| Formula | Symmetry | System | Method | Result |
|---|---|---|---|---|
| Hf$_{2}$WTiC$_{4}$(11$\bar{2}$0) | No. 160 | film 4.7 angstroms in thickness | PBEsol | N(E) within ~0.2 eV of E$_{F}$ 0.494 states/eV per atom |
| LaY$_{4}$(10$\bar{1}$1) | No. 166 | film 9.2 angstroms in thickness | HSE06 | N(E) within ~0.2 eV of E$_{F}$ 1.502 states/eV per atom |
| Rh$_{2}$Pt$_{7}$ | No. 162 | - | optB88-vdW | N(E) within ~0.2 eV of E$_{F}$ 1.891 states/eV per atom |
| Hf$_{2}$CoAu(010) | No. 11 | film 8.3 angstroms in thickness | PBEsol | N(E) within ~0.2 eV of E$_{F}$ 0.789 states/eV per atom |
| Nb$_{3}$Ag$_{2}$(110) | No. 139 | film 9.5 angstroms in thickness | HSE06 | N(E) within ~0.2 eV of E$_{F}$ 0.512 states/eV per atom |
| ScPdIn2 | - | (001) film, about 11 Å thick (on the ordered crystal's own axes), with Sn for the outermost In | r2SCAN | N(E) within ~0.2 eV of E$_{F}$ 0.760 states/eV per atom |
| KRh2P2 | I4/mmm | (101) surface, 11.1 Å film | LDA | N(E) within ~0.2 eV of E$_{F}$ 0.491 states/eV per atom |
| Pd$_{5}$Te(010) | No. 12 | film 7.9 angstroms in thickness | MS-B86bl | N(E) within ~0.2 eV of E$_{F}$ 0.694 states/eV per atom |
| HfZrGa2 | I41md | (110) surface, 6.8 Å film | HSE06 | N(E) within ~0.2 eV of E$_{F}$ 0.592 states/eV per atom |
| MgAuZn$_{2}$(100) | No. 119 | film 12.2 angstroms in thickness | r2SCAN | N(E) within ~0.2 eV of E$_{F}$ 0.254 states/eV per atom |
| K$_{2}$CuO$_{2}$(110) | No. 139 | film 10.9 angstroms in thickness | PBEsol | N(E) within ~0.2 eV of E$_{F}$ 0.848 states/eV per atom; spin polarization near the Fermi level -99.84 %; largest on-site spin moment 0.408 μB |
| Nb$_{5}$IrRh$_{4}$(101) | No. 123 | film 11.2 angstroms in thickness | HISS | N(E) within ~0.2 eV of E$_{F}$ 0.536 states/eV per atom |
| HfRuNiSi$_{2}$(100) | No. 119 | film 5.7 angstroms in thickness | TM | N(E) within ~0.2 eV of E$_{F}$ 0.770 states/eV per atom |
| BaRh$_{2}$Sb(11$\bar{2}$0) | No. 166 | film 6.7 angstroms in thickness | v2-sregTM | N(E) within ~0.2 eV of E$_{F}$ 0.535 states/eV per atom |
| ZrNiZn3 | P21/m | - | LDA | N(E) within ~0.2 eV of E$_{F}$ 0.587 states/eV per atom |
| FePt$_{4}$Ni$_{3}$(100) | No. 139 | film 3.8 angstroms in thickness | HSE06 | N(E) within ~0.2 eV of E$_{F}$ 0.492 states/eV per atom; largest on-site spin moment 3.693 μB |